Simulation summary

Compound, Space group, Method, avg. Bader charge (La) [e], avg. Bader charge (Ir) [e], avg. Bader charge (Se) [e]
La4IrSe3, Cmmm, r2SCAN+rVV10, 1.57, -2.06, -1.41